compound  space group  functional  result
tetragonal Ge2RhRuSr2  P-4m2, #115  DFT (r2SCAN)  elastic constant (C11) 150 GPa; elastic constant (C12) 44.6 GPa; elastic constant (C13) 28.7 GPa; elastic constant (C33) 33.2 GPa; elastic constant (C44) 29.6 GPa; elastic constant (C66) 70.6 GPa
Sr2ZnSbO6  I4/m  DFT (r2SCAN)  unscreened plasma energy of free electrons 2.16 eV; lowest plasmon 1.70 eV; width of clear window above plasmon 0.00 eV; sunlight absorbed by an opaque piece 74 %; daylight through a 10 nm film 95 %; width of hyperbolic range 0.00 eV
tetragonal As2Fe2Y  I4/mmm, #139  DFT (r2SCAN)  mean Bader charge (Y) 1.72 e; mean Bader charge (Fe) 0.42 e; mean Bader charge (As) -1.28 e
orthorhombic B2Rh5Sn  Immm, #71  DFT (r2SCAN)  colour CIELAB (L*) 79; colour CIELAB (a*) 1; colour CIELAB (b*) 5; colour CIELAB (C*) 5
ZrNb  P4/nmm  DFT (r2SCAN)  bulk modulus 117 GPa
monoclinic BrClH2O2Pb2  Cm, #8  hybrid DFT (HSE06)  calculated band gap 3.6 eV
Cs2PaSe3  C2/m  r²SCAN+rVV10  band centre from the valence band top (filled shells, Se 4p) -2.66 eV
tetragonal AlInIr2  P4/mmm, #123  DFT (r2SCAN)  plasma frequency 6.03 eV; rms Fermi velocity 8.14 ×10⁵ m/s; resistivity times mean free path 11.9 ×10⁻¹⁶ Ω m²; lowest plasma frequency 5.74 eV; highest plasma frequency 6.58 eV; resistivity times mean free path along best axis 8.34 ×10⁻¹⁶ Ω m²